First-principles data

## LiSrGaN2 (C2/m)
r2SCAN results
vibrational contribution to the free energy at 50 K: 63 meV per atom
vibrational contribution to the free energy at 100 K: 61 meV per atom
vibrational contribution to the free energy at 200 K: 51 meV per atom
vibrational contribution to the free energy at 298 K: 34 meV per atom
vibrational contribution to the free energy at 600 K: -56 meV per atom
vibrational contribution to the free energy at 1000 K: -232 meV per atom